DFT results

Crystal	Space group	Theory	Net magnetic moment [μB per atom]
Co2 Mg1 P1	Pnma, orthorhombic	r2SCAN meta-GGA	0.00